[DFT-PBEsol] SnCdCu₂S₂Se₂ (Fmm2): heat of formation = -0.39 eV/atom